DFT results

Within vdW-DF3-opt1, the (100) surface of BaMgAu [P4/nmm] (13.4 Å film) is found to have a work function of 3.06 eV.
Within DFT-r2SCAN, the (11-20) surface of Al5As3Sb2 [R3m] (6.2 Å film) is found to have an ionisation energy of 5.35 eV.
orthorhombic Pt5AuZn2 [#55] was studied in DFT-r2SCAN, where its unit cell dimension a equals 5.527 Å, its lattice constant b equals 11.06 Å and its unit-cell parameter c equals 3.942 Å.
tetragonal GdRu4Sn6 [#121] was studied in DFT-HSE06, where its density of states within about 0.4 eV of the Fermi energy equals 0.445 states/eV per atom, its near-E_F spin polarization equals -2.31 % and its largest local magnetic moment (spin contribution) equals 7.137 μ_B.